First-principles data

r2SCAN+rVV10 run on bare Cu(111) slab, reaction Ru(EtCp)2 → C14H17Ru* + H* (by C-H scission; Ru(EtCp)2 = bis(ethylcyclopentadienyl)ruthenium) at a full inhibitor layer of isopropanol (bound by iPrOH → C3H7O* + ½ H2; 3.4 per nm²), 1.48 nm² cell (remark: the inhibitors move aside, over an unknown barrier) finished: q_Bader of the reacting Cu atom at the transition state = 0.19 e, q_Bader of the reacting C atom at the transition state = -0.28 e, q_Bader of the reacting H atom at the transition state = -0.08 e